DFT results

Formula  Space group  Case  Theory  Defect formation energy [eV]
EuAl2  Fd-3m  neutral Al-on-Eu antisite, 24-atom cell, Al-rich  PBEsol  0.42